Calculated properties

WMo3N4 in C2/m (-2% uniaxial strain along [001]) was studied in SevenNet-0 (machine-learned potential), where its energy relative to the unstrained cell equals 3.974 meV/atom and its uniaxial stress, positive in tension equals -6.465 GPa.
Within PBEsol+DMFT, tetragonal MnCoZn2 in No. 139 (at 6 GPa) is found to have a calculated band gap of 0.00 eV.
orthorhombic ordered In0.5Al0.5N in No. 29 (on the lattice of GaAlN2) was studied in PBEsol, where its hole mass (harmonic mean over directions) equals 0.675 m_e.
orthorhombic HfPd2Cu in No. 59 was studied in PET-MAD-S 1.6 (machine-learned potential), where its shear modulus (Hill average) equals 54.91 GPa, its Young's modulus (Hill average) equals 147.1 GPa, its energy relative to the I4/mmm structure equals 5.40 meV/atom, its Poisson's ratio (Hill average) equals 0.339, its longitudinal speed of sound in a polycrystal equals 4.260 km/s and its transverse speed of sound in a polycrystal equals 2.102 km/s.
tetragonal PbClI in No. 129 was studied in rev-vdW-DF2, where its bulk modulus equals 36 GPa.
Within PBEsol, tetragonal Na2MnSiSe4 in No. 81 (-0.5% biaxial strain in the (100) plane) is found to have a largest spin moment on one atom of 4.029 μB, an energy relative to the unstrained cell of 0.256 meV/atom and a mean in-plane stress, positive in tension of -0.214 GPa.
Within TASK, Y8Pd in P-62m (-0.8% biaxial strain in the (0001) plane) is found to have a calculated band gap of 0.00 eV.
Within TASK, cubic perovskite strontium metasilicate (-1% biaxial strain in the (001) plane) (remark: doubtful) is found to have a hole mass (harmonic mean over directions) of 1.007 m_e.
orthorhombic SnPb2O4 in No. 26 was studied in MS2 (remark: doubtful: it includes the strain energy of another functional's geometry), where its formation energy equals -1.22 eV/atom.
Within SCAN, tetragonal TiRh4Al5 in No. 123 (-1.5% biaxial strain in the (001) plane) is found to have a calculated band gap of 0.00 eV.
Within LAK, monoclinic TaVSi6C8 in No. 6 (+3% uniaxial strain along [100], other dimensions held) is found to have a calculated band gap of 0.00 eV.
trigonal PdAu3In6 in No. 156 was studied in MACE-MPA-0 (machine-learned potential), where its elastic constant C44 equals 17.71 GPa, its Poisson's ratio (Hill average) equals 0.386, its longitudinal speed of sound in a polycrystal equals 2.827 km/s, its transverse speed of sound in a polycrystal equals 1.219 km/s and its elastic Debye temperature equals 142.5 K.
Within PBEsol, tetragonal Ta4Mo3 in No. 139 (+2% uniaxial strain along [100]) is found to have a density of states within about 0.2 eV of the Fermi level of 0.784 states/eV per atom, an energy relative to the unstrained cell of 4.496 meV/atom and a uniaxial stress, positive in tension of 4.936 GPa.
Within WC, tetragonal MgZn2WN4 in No. 121 is found to have a volume of 12.5 Å³/atom.
Within r2SCAN, trigonal BaAl2Ti2O8 in No. 147 (remark: doubtful) is found to have an electron effective mass of 5.82 m_e.
cubic W3Sn in No. 223 was studied in LDA, where its density of states within about 0.2 eV of the Fermi level equals 0.523 states/eV per atom.
Within PET-MAD-S 1.6 (machine-learned potential), hexagonal Hf3Pd2Al3 in No. 189 is found to have a formation energy of -0.58 eV/atom.
Within HSE06@PBE, monoclinic Ga2AlP3 in No. 8 (at 1 GPa) is found to have a calculated smallest direct gap of 2.328 eV.
tetragonal CaHgGe in No. 129 was studied in vdW-DF-C09 (remark: doubtful: it includes the strain energy of another functional's geometry), where its formation energy equals -0.61 eV/atom.
Within r2SCAN+D3(BJ), trigonal Hf2Zr2S7Se in No. 156 (+1% uniaxial strain along [0001]) is found to have an electron effective mass of 0.69 m_e.
Within PBEsol, monoclinic Al3Te4 in No. 12 is found to have a volume of 25.8 Å³/atom.
An ultrathin sheet of WMoS3Se was studied in mTASK (remark: doubtful), where its ionization potential equals 5.86 eV.
cubic Rb3ReH6 in No. 225 (on the lattice of Cs3ReH6) was studied in PBEsol+SOC, where its density of states within about 0.2 eV of the Fermi level equals 0.435 states/eV per atom, its largest spin moment on one atom equals 1.664 μB and its largest orbital moment on one atom, in size equals 0.508 μB.
Within r2SCAN, tetragonal CeLaCd3Pb3 in No. 115 (-2.4% biaxial strain in the (100) plane) is found to have a volume of 26.5 Å³/atom.